DFT results

[ωB97M-V/SMD//B3LYP-D4] aqueous oxidation of the Si-As bond of SiH2(OH)-AsH2 (a cluster model of arsenic-doped silicon) by H2O2 with HF, 3 more explicit waters, c(etchant) = 1 mol/L, etchant preassembled, oxidation in multiple steps (remark: this method missed its lab check): Gibbs energy barrier at 25 °C (largest rise from the reactants or any minimum reached first) = 86.1 kJ/mol, log10 of the Eyring rate per bond in s⁻¹ (25 °C, 1 mol/L of preassociated etchant) = -2.3
[r2SCAN-D4/SMD//B3LYP-D4] Si-Si oxidation in the Si(OH)₃-Si(SiH₃)₃ silicon cluster model by H₂O₂(aq), +3 explicit H₂O, c(etchant) = 1 mol/L, stepwise oxidation, alternative to the most favorable path found (remark: this method missed its lab check): Gibbs energy barrier at 25 °C (largest rise from the reactants or any minimum reached first) = 66.4 kJ/mol
[ωB97M-V/C-PCM//B3LYP-D4] solution-phase oxidation of the Ge-Ge linkage of Ge(OH)₃-GeH₃ (a molecular cluster representing germanium) by H₂O₂ together with F⁻ in water, 3 more explicit waters, c(etchant) = 1 mol/L, etchant preassembled, oxidation in multiple steps (remark: this method missed its lab check; probably too high, as this functional overestimates saddles with a long O-O bond; ωB97M-V's barriers for Ge and SiGe are far above those from measured etch rates): Gibbs energy barrier at 25 °C (largest rise from the reactants or any minimum reached first) = 105.2 kJ/mol, log10 of the Eyring rate per bond in s⁻¹ (25 °C, 1 mol/L of preassociated etchant) = -5.6
[PBE0-D3(BJ)/SMD//B3LYP-D4] the aqueous cleavage of the Ti-O bond of Ti(OSiH3)2(OH)-OSiH3 (a cluster model of a silicate of Ti) by HF2⁻, 3 further explicit waters, etchant at 1 mol/L, a path on which the metal first binds the new group (remark: this method missed its lab check; rough, as its top isn't a saddle; the metal has fewer neighbors than in many solids, so may react far more easily than its film; the metal may hold too few waters; ωB97M-V's barriers on metals are below measured ones; forms with a further bridge, which can be much lower, were left out): Gibbs energy barrier at 25 °C (largest rise from the reactants or any minimum reached first) = 39.9 kJ/mol, log10 of the Eyring rate per bond in s⁻¹ (25 °C, 1 mol/L of etchant) = 5.8
[PBE0-D3(BJ)/SMD//B3LYP-D4] aqueous-phase scission of the gallium–nitrogen bond in GaCl₂(H₂O)-NHGa(OH)₂(H₂O) (a molecular model for GaN) by the HF₂⁻ ion, +3 explicit H₂O, c(etchant) = 1 mol/L, metal first coordinates the entering group, alternative to the most favorable path found (remark: this method missed its lab check; the metal has fewer neighbors than in many solids, so may react far more easily than its film; the metal may hold too few waters; ωB97M-V's barriers on metals are below measured ones; forms with a further bridge, which can be much lower, were left out): Gibbs energy barrier at 25 °C (largest rise from the reactants or any minimum reached first) = 57.0 kJ/mol
[ωB97M-V/SMD//B3LYP-D4] the aqueous cleavage of the Si-O bond of Si(OH)3-OH by water (helped by F⁻), 3 further explicit waters, etchant at 1 mol/L, associative path (remark: this method missed its lab check): Gibbs energy barrier at 25 °C (largest rise from the reactants or any minimum reached first) = 82.4 kJ/mol, log10 of the Eyring rate per bond in s⁻¹ (25 °C, 1 mol/L of etchant) = -1.6, log10 of the second-order Eyring rate constant per bond in L mol⁻¹ s⁻¹ (25 °C, dilute limit) = -1.6
[ωB97M-V/C-PCM//B3LYP-D4] Si-Ge bond oxidation in an aqueous medium with H₂O₂ as the oxidizing agent (SiGe represented by a Si(GeH₃)(OH)F-GeH₃ cluster), stepwise oxidation mechanism, 3 additional explicit waters, etchant concentration 1 mol/L (remark: this method missed its lab check; ωB97M-V's barriers for Ge and SiGe are far above those from measured etch rates): Gibbs energy barrier at 25 °C (largest rise from the reactants or any minimum reached first) = 84.0 kJ/mol, log10 of the Eyring rate per bond in s⁻¹ (25 °C, 1 mol/L of etchant) = -1.9
[PBE0-D3(BJ)/SMD//B3LYP-D4] Si-O bond cleavage in Si(CH₂CH₂CF₃)(OH)₂-OSiH₃ by HF₂⁻ in water (cluster model of a low-k film or silane monolayer), 3 additional explicit H₂O, etchant at 1 mol L⁻¹, associative reaction path (remark: this method missed its lab check): Gibbs energy barrier at 25 °C (largest rise from the reactants or any minimum reached first) = 62.5 kJ/mol, log10 of the Eyring rate per bond in s⁻¹ (25 °C, 1 mol/L of etchant) = 1.8
[r2SCAN-D4/SMD//B3LYP-D4] Si–Ge bond scission in aqueous Si(OH)₃-GeH₃, a molecular model of SiGe, by H2O with the aid of H₃PO₄, microsolvated by 3 extra waters, 1 mol/L etchant, associative route, not the most favorable path found (remark: this method missed its lab check; ωB97M-V's barriers for Ge and SiGe are far above those from measured etch rates): Gibbs energy barrier at 25 °C (largest rise from the reactants or any minimum reached first) = 88.3 kJ/mol
[r2SCAN-D4/SMD//B3LYP-D4] the aqueous cleavage of the Zr-O bond of Zr(OH)3-OZr(OH)3 (a cluster model of ZrO2) by HO2⁻ (keeping its O-O bond), 3 further explicit waters, etchant at 1 mol/L, a second alternative to the lowest path found, a path on which the metal first binds the new group (remark: this method missed its lab check; the metal has fewer neighbors than in many solids, so may react far more easily than its film; the metal may hold too few waters; ωB97M-V's barriers on metals are below measured ones; forms with a further bridge, which can be much lower, were left out): Gibbs energy barrier at 25 °C (largest rise from the reactants or any minimum reached first) = 34.4 kJ/mol
[ωB97M-V/SMD//B3LYP-D4] the aqueous oxidation of the Si-Si bond of SiH-Si at a corner of a ten-atom cage cut from silicon and capped with H, as on a (111) face (a cluster model of silicon) by peracetic acid with HF, 3 further explicit waters, etchant at 1 mol/L, its parts already together, an alternative to the lowest path found, one-step oxidation (remark: this method missed its lab check): Gibbs energy barrier at 25 °C (largest rise from the reactants or any minimum reached first) = 123.7 kJ/mol
[r2SCAN-D4/SMD//B3LYP-D4] B–N bond breaking in the BN model cluster B(NH₂)₂–NHB(NH₂)₂ by HF with H₃O⁺ in water, associative reaction path, 1 M etchant as a preformed complex, 3 added explicit waters (remark: this method missed its lab check; probably overstates the barrier, as another protonated group would leave first): Gibbs energy barrier at 25 °C (largest rise from the reactants or any minimum reached first) = 75.7 kJ/mol, log10 of the Eyring rate per bond in s⁻¹ (25 °C, 1 mol/L of preassociated etchant) = -0.5